1. Al2MgSiN4 [Pmn21, #31], temperature: 300: Boltzmann equation in PET-MAD, on a structure that the potential relaxed and DFT didn't mean lattice thermal conductivity κ_L at 300 K (BTE, machine learning potential) 95.19 W/m·K, lattice thermal conductivity along the most conductive direction at 300 K from the Boltzmann transport equation with a machine-learned potential 98.44 W/m·K, min. principal κ_L (300 K, BTE, MLIP) 93.41 W/m·K, κ_ph anisotropy ratio (max/min, 300 K, MLFF + BTE) 1.05, mean phonon thermal conductivity κ_ph at 300 K for isotopically pure material (Boltzmann transport, machine-learned force field) 99.18 W/m·K, average phonon broadening relative to mode frequency at 300 K from the BTE with a machine-learning force field 0.30 %
2. Fe8Co3ZnO16 [P-4m2, #115], temperature: 300: Boltzmann equation in PET-OMat, on a structure that the potential relaxed and DFT didn't (remark: without scattering by spins) mean lattice thermal conductivity κ_L at 300 K (BTE, machine learning potential) 19.36 W/m·K, lattice thermal conductivity along the most conductive direction at 300 K from the Boltzmann transport equation with a machine-learned potential 20.93 W/m·K, min. principal κ_L (300 K, BTE, MLIP) 18.58 W/m·K, κ_ph anisotropy ratio (max/min, 300 K, MLFF + BTE) 1.13, mean phonon thermal conductivity κ_ph at 300 K for isotopically pure material (Boltzmann transport, machine-learned force field) 19.48 W/m·K, a-axis lattice thermal conductivity at 300 K (BTE, machine-learned potential) 18.58 W/m·K
3. AlGaMgSe4 [I-4, #82], temperature: 300: Boltzmann equation in PET-MAD, on a structure that the potential relaxed and DFT didn't mean lattice thermal conductivity κ_L at 300 K (BTE, machine learning potential) 8.44 W/m·K, lattice thermal conductivity along the most conductive direction at 300 K from the Boltzmann transport equation with a machine-learned potential 10.17 W/m·K, min. principal κ_L (300 K, BTE, MLIP) 7.57 W/m·K, κ_ph anisotropy ratio (max/min, 300 K, MLFF + BTE) 1.34, mean phonon thermal conductivity κ_ph at 300 K for isotopically pure material (Boltzmann transport, machine-learned force field) 8.73 W/m·K, average phonon broadening relative to mode frequency at 300 K from the BTE with a machine-learning force field 0.80 %
4. HgTlO [C2/m, #12], temperature: 300: Boltzmann equation in PET-OMat, on a structure that the potential relaxed and DFT didn't mean lattice thermal conductivity κ_L at 300 K (BTE, machine learning potential) 1.21 W/m·K, lattice thermal conductivity along the most conductive direction at 300 K from the Boltzmann transport equation with a machine-learned potential 2.50 W/m·K, min. principal κ_L (300 K, BTE, MLIP) 0.25 W/m·K, κ_ph anisotropy ratio (max/min, 300 K, MLFF + BTE) 9.98, mean phonon thermal conductivity κ_ph at 300 K for isotopically pure material (Boltzmann transport, machine-learned force field) 1.21 W/m·K, average phonon broadening relative to mode frequency at 300 K from the BTE with a machine-learning force field 4.30 %
5. Cd5Te4S [I-4], temperature: 300: Boltzmann equation in PET-MAD, on a structure that the potential relaxed and DFT didn't mean lattice thermal conductivity κ_L at 300 K (BTE, machine learning potential) 3.88 W/m·K, lattice thermal conductivity along the most conductive direction at 300 K from the Boltzmann transport equation with a machine-learned potential 4.09 W/m·K, min. principal κ_L (300 K, BTE, MLIP) 3.45 W/m·K, κ_ph anisotropy ratio (max/min, 300 K, MLFF + BTE) 1.19, mean phonon thermal conductivity κ_ph at 300 K for isotopically pure material (Boltzmann transport, machine-learned force field) 3.91 W/m·K, average phonon broadening relative to mode frequency at 300 K from the BTE with a machine-learning force field 2.78 %
6. ZnGaAsS [R3m], temperature: 300, grain: 20: Boltzmann equation in PET-MAD, on a structure that the potential relaxed and DFT didn't mean lattice thermal conductivity κ_L at 300 K (BTE, machine learning potential) 19.44 W/m·K, lattice thermal conductivity along the most conductive direction at 300 K from the Boltzmann transport equation with a machine-learned potential 19.46 W/m·K, min. principal κ_L (300 K, BTE, MLIP) 19.42 W/m·K, κ_ph anisotropy ratio (max/min, 300 K, MLFF + BTE) 1.00, mean phonon thermal conductivity κ_ph at 300 K for isotopically pure material (Boltzmann transport, machine-learned force field) 20.02 W/m·K, average phonon broadening relative to mode frequency at 300 K from the BTE with a machine-learning force field 1.32 %
7. ZrBaTe3 [Pnma, #62], temperature: 300, grain: 20: Boltzmann equation in PET-MAD, on a structure that the potential relaxed and DFT didn't mean lattice thermal conductivity κ_L at 300 K (BTE, machine learning potential) 1.16 W/m·K, lattice thermal conductivity along the most conductive direction at 300 K from the Boltzmann transport equation with a machine-learned potential 1.83 W/m·K, min. principal κ_L (300 K, BTE, MLIP) 0.74 W/m·K, κ_ph anisotropy ratio (max/min, 300 K, MLFF + BTE) 2.48, mean phonon thermal conductivity κ_ph at 300 K for isotopically pure material (Boltzmann transport, machine-learned force field) 1.16 W/m·K, average phonon broadening relative to mode frequency at 300 K from the BTE with a machine-learning force field 2.52 %
8. zinc chromite (ZnCr2O4) [Fd-3m, #227], temperature: 300: Boltzmann equation in PET-OMat, on a structure that the potential relaxed and DFT didn't mean lattice thermal conductivity κ_L at 300 K (BTE, machine learning potential) 36.78 W/m·K, lattice thermal conductivity along the most conductive direction at 300 K from the Boltzmann transport equation with a machine-learned potential 36.78 W/m·K, min. principal κ_L (300 K, BTE, MLIP) 36.78 W/m·K, κ_ph anisotropy ratio (max/min, 300 K, MLFF + BTE) 1.00, mean phonon thermal conductivity κ_ph at 300 K for isotopically pure material (Boltzmann transport, machine-learned force field) 38.15 W/m·K, average phonon broadening relative to mode frequency at 300 K from the BTE with a machine-learning force field 0.57 %
9. AgIn2AsSe2 [I-4m2], temperature: 300: Boltzmann equation in PET-MAD, on a structure that the potential relaxed and DFT didn't (remark: without scattering by electrons) mean lattice thermal conductivity κ_L at 300 K (BTE, machine learning potential) 1.37 W/m·K, lattice thermal conductivity along the most conductive direction at 300 K from the Boltzmann transport equation with a machine-learned potential 1.64 W/m·K, min. principal κ_L (300 K, BTE, MLIP) 0.83 W/m·K, κ_ph anisotropy ratio (max/min, 300 K, MLFF + BTE) 1.97, mean phonon thermal conductivity κ_ph at 300 K for isotopically pure material (Boltzmann transport, machine-learned force field) 1.38 W/m·K, a-axis lattice thermal conductivity at 300 K (BTE, machine-learned potential) 1.64 W/m·K
10. Sr2CoS3O9 [P-1, #2], temperature: 300: Boltzmann equation in PET-OMat, on a structure that the potential relaxed and DFT didn't (remark: without scattering by spins) mean lattice thermal conductivity κ_L at 300 K (BTE, machine learning potential) 0.91 W/m·K, lattice thermal conductivity along the most conductive direction at 300 K from the Boltzmann transport equation with a machine-learned potential 1.11 W/m·K, min. principal κ_L (300 K, BTE, MLIP) 0.70 W/m·K, κ_ph anisotropy ratio (max/min, 300 K, MLFF + BTE) 1.59, mean phonon thermal conductivity κ_ph at 300 K for isotopically pure material (Boltzmann transport, machine-learned force field) 0.91 W/m·K, a-axis lattice thermal conductivity at 300 K (BTE, machine-learned potential) 0.94 W/m·K
11. Cu2HgSiTe3Se [Cm], temperature: 300: Boltzmann equation in PET-MAD, on a structure that the potential relaxed and DFT didn't mean lattice thermal conductivity κ_L at 300 K (BTE, machine learning potential) 1.85 W/m·K, lattice thermal conductivity along the most conductive direction at 300 K from the Boltzmann transport equation with a machine-learned potential 1.96 W/m·K, min. principal κ_L (300 K, BTE, MLIP) 1.66 W/m·K, κ_ph anisotropy ratio (max/min, 300 K, MLFF + BTE) 1.18, mean phonon thermal conductivity κ_ph at 300 K for isotopically pure material (Boltzmann transport, machine-learned force field) 1.86 W/m·K, average phonon broadening relative to mode frequency at 300 K from the BTE with a machine-learning force field 2.74 %
12. kagome-staircase nickel orthovanadate, temperature: 300: Boltzmann equation in PET-OMat, on a structure that the potential relaxed and DFT didn't (remark: without scattering by spins) mean lattice thermal conductivity κ_L at 300 K (BTE, machine learning potential) 9.18 W/m·K, lattice thermal conductivity along the most conductive direction at 300 K from the Boltzmann transport equation with a machine-learned potential 10.29 W/m·K, min. principal κ_L (300 K, BTE, MLIP) 8.25 W/m·K, κ_ph anisotropy ratio (max/min, 300 K, MLFF + BTE) 1.25, mean phonon thermal conductivity κ_ph at 300 K for isotopically pure material (Boltzmann transport, machine-learned force field) 9.25 W/m·K, a-axis lattice thermal conductivity at 300 K (BTE, machine-learned potential) 10.29 W/m·K
13. NaGe2Te3 [C2/m], temperature: 300: Boltzmann equation in PET-MAD, on a structure that the potential relaxed and DFT didn't mean lattice thermal conductivity κ_L at 300 K (BTE, machine learning potential) 0.65 W/m·K, lattice thermal conductivity along the most conductive direction at 300 K from the Boltzmann transport equation with a machine-learned potential 0.81 W/m·K, min. principal κ_L (300 K, BTE, MLIP) 0.37 W/m·K, κ_ph anisotropy ratio (max/min, 300 K, MLFF + BTE) 2.19, mean phonon thermal conductivity κ_ph at 300 K for isotopically pure material (Boltzmann transport, machine-learned force field) 0.65 W/m·K, average phonon broadening relative to mode frequency at 300 K from the BTE with a machine-learning force field 5.97 %
14. Nb4SrO10 [P1, #1], temperature: 300: Boltzmann equation in PET-MAD, on a structure that the potential relaxed and DFT didn't mean lattice thermal conductivity κ_L at 300 K (BTE, machine learning potential) 4.07 W/m·K, lattice thermal conductivity along the most conductive direction at 300 K from the Boltzmann transport equation with a machine-learned potential 4.66 W/m·K, min. principal κ_L (300 K, BTE, MLIP) 3.08 W/m·K, κ_ph anisotropy ratio (max/min, 300 K, MLFF + BTE) 1.51, mean phonon thermal conductivity κ_ph at 300 K for isotopically pure material (Boltzmann transport, machine-learned force field) 4.07 W/m·K, average phonon broadening relative to mode frequency at 300 K from the BTE with a machine-learning force field 2.13 %
15. In2AgPS2 [I-4m2, #119], temperature: 300: Boltzmann equation in PET-MAD, on a structure that the potential relaxed and DFT didn't mean lattice thermal conductivity κ_L at 300 K (BTE, machine learning potential) 1.28 W/m·K, lattice thermal conductivity along the most conductive direction at 300 K from the Boltzmann transport equation with a machine-learned potential 1.61 W/m·K, min. principal κ_L (300 K, BTE, MLIP) 0.61 W/m·K, κ_ph anisotropy ratio (max/min, 300 K, MLFF + BTE) 2.62, mean phonon thermal conductivity κ_ph at 300 K for isotopically pure material (Boltzmann transport, machine-learned force field) 1.28 W/m·K, average phonon broadening relative to mode frequency at 300 K from the BTE with a machine-learning force field 3.74 %
16. Bi8Te3 [R-3m, #166], temperature: 300: Boltzmann equation in PET-MAD, on a structure that the potential relaxed and DFT didn't (remark: without scattering by electrons; metallic, and in good metals electrons carry most of the heat; the lattice part leaves out scattering by electrons, so may be too high) mean lattice thermal conductivity κ_L at 300 K (BTE, machine learning potential) 1.16 W/m·K, lattice thermal conductivity along the most conductive direction at 300 K from the Boltzmann transport equation with a machine-learned potential 1.61 W/m·K, mean phonon thermal conductivity κ_ph at 300 K for isotopically pure material (Boltzmann transport, machine-learned force field) 1.16 W/m·K
17. Ga4Se3S [P21/m], temperature: 300: Boltzmann equation in PET-MAD, on a structure that the potential relaxed and DFT didn't mean lattice thermal conductivity κ_L at 300 K (BTE, machine learning potential) 16.83 W/m·K, lattice thermal conductivity along the most conductive direction at 300 K from the Boltzmann transport equation with a machine-learned potential 25.38 W/m·K, min. principal κ_L (300 K, BTE, MLIP) 1.54 W/m·K, κ_ph anisotropy ratio (max/min, 300 K, MLFF + BTE) 16.53, mean phonon thermal conductivity κ_ph at 300 K for isotopically pure material (Boltzmann transport, machine-learned force field) 17.54 W/m·K, average phonon broadening relative to mode frequency at 300 K from the BTE with a machine-learning force field 0.60 %
18. magnesium silicon nitride (MgSiN2) [Pna21, #33], temperature: 300: Boltzmann equation in PET-MAD, on a structure that the potential relaxed and DFT didn't mean lattice thermal conductivity κ_L at 300 K (BTE, machine learning potential) 48.56 W/m·K, lattice thermal conductivity along the most conductive direction at 300 K from the Boltzmann transport equation with a machine-learned potential 49.73 W/m·K, min. principal κ_L (300 K, BTE, MLIP) 46.42 W/m·K, κ_ph anisotropy ratio (max/min, 300 K, MLFF + BTE) 1.07, mean phonon thermal conductivity κ_ph at 300 K for isotopically pure material (Boltzmann transport, machine-learned force field) 50.60 W/m·K, average phonon broadening relative to mode frequency at 300 K from the BTE with a machine-learning force field 0.47 %
19. ZnBa2Ge2O7 [P-421m, #113], temperature: 300: Boltzmann equation in PET-OMat, on a structure that the potential relaxed and DFT didn't mean lattice thermal conductivity κ_L at 300 K (BTE, machine learning potential) 2.00 W/m·K, lattice thermal conductivity along the most conductive direction at 300 K from the Boltzmann transport equation with a machine-learned potential 2.22 W/m·K, min. principal κ_L (300 K, BTE, MLIP) 1.57 W/m·K, κ_ph anisotropy ratio (max/min, 300 K, MLFF + BTE) 1.41, mean phonon thermal conductivity κ_ph at 300 K for isotopically pure material (Boltzmann transport, machine-learned force field) 2.01 W/m·K, average phonon broadening relative to mode frequency at 300 K from the BTE with a machine-learning force field 3.56 %
20. TiNaHAs2O8 [Pc, #7], temperature: 300: Boltzmann equation in PET-MAD, on a structure that the potential relaxed and DFT didn't mean lattice thermal conductivity κ_L at 300 K (BTE, machine learning potential) 1.90 W/m·K, lattice thermal conductivity along the most conductive direction at 300 K from the Boltzmann transport equation with a machine-learned potential 2.66 W/m·K, min. principal κ_L (300 K, BTE, MLIP) 1.43 W/m·K, κ_ph anisotropy ratio (max/min, 300 K, MLFF + BTE) 1.86, mean phonon thermal conductivity κ_ph at 300 K for isotopically pure material (Boltzmann transport, machine-learned force field) 1.91 W/m·K, average phonon broadening relative to mode frequency at 300 K from the BTE with a machine-learning force field 4.10 %
21. AgMoO6As [P212121, #19], temperature: 300: Boltzmann equation in PET-MAD, on a structure that the potential relaxed and DFT didn't mean lattice thermal conductivity κ_L at 300 K (BTE, machine learning potential) 0.89 W/m·K, lattice thermal conductivity along the most conductive direction at 300 K from the Boltzmann transport equation with a machine-learned potential 1.37 W/m·K, min. principal κ_L (300 K, BTE, MLIP) 0.57 W/m·K, κ_ph anisotropy ratio (max/min, 300 K, MLFF + BTE) 2.41, mean phonon thermal conductivity κ_ph at 300 K for isotopically pure material (Boltzmann transport, machine-learned force field) 0.89 W/m·K, average phonon broadening relative to mode frequency at 300 K from the BTE with a machine-learning force field 6.85 %
22. AgGaS2 [I-42d], temperature: 300: Boltzmann equation in PET-MAD, on a structure that the potential relaxed and DFT didn't mean lattice thermal conductivity κ_L at 300 K (BTE, machine learning potential) 0.99 W/m·K, lattice thermal conductivity along the most conductive direction at 300 K from the Boltzmann transport equation with a machine-learned potential 1.05 W/m·K, min. principal κ_L (300 K, BTE, MLIP) 0.88 W/m·K, κ_ph anisotropy ratio (max/min, 300 K, MLFF + BTE) 1.18, mean phonon thermal conductivity κ_ph at 300 K for isotopically pure material (Boltzmann transport, machine-learned force field) 1.00 W/m·K, average phonon broadening relative to mode frequency at 300 K from the BTE with a machine-learning force field 4.06 % [experimental value: thermal conductivity 0.015 W/(cm K) (chalcopyrite)]
23. Ga2Ni3Na4O10 [P-1, #2], temperature: 300: Boltzmann equation in PET-OMat, on a structure that the potential relaxed and DFT didn't mean lattice thermal conductivity κ_L at 300 K (BTE, machine learning potential) 5.92 W/m·K, lattice thermal conductivity along the most conductive direction at 300 K from the Boltzmann transport equation with a machine-learned potential 7.43 W/m·K, min. principal κ_L (300 K, BTE, MLIP) 3.76 W/m·K, κ_ph anisotropy ratio (max/min, 300 K, MLFF + BTE) 1.98, mean phonon thermal conductivity κ_ph at 300 K for isotopically pure material (Boltzmann transport, machine-learned force field) 5.95 W/m·K, average phonon broadening relative to mode frequency at 300 K from the BTE with a machine-learning force field 1.83 %
24. orthorhombic zinc silicon nitride [Pna21, #33], temperature: 300: Boltzmann equation in PET-MAD, on a structure that the potential relaxed and DFT didn't mean lattice thermal conductivity κ_L at 300 K (BTE, machine learning potential) 50.38 W/m·K, lattice thermal conductivity along the most conductive direction at 300 K from the Boltzmann transport equation with a machine-learned potential 53.69 W/m·K, min. principal κ_L (300 K, BTE, MLIP) 47.75 W/m·K, κ_ph anisotropy ratio (max/min, 300 K, MLFF + BTE) 1.12, mean phonon thermal conductivity κ_ph at 300 K for isotopically pure material (Boltzmann transport, machine-learned force field) 52.29 W/m·K, average phonon broadening relative to mode frequency at 300 K from the BTE with a machine-learning force field 0.75 %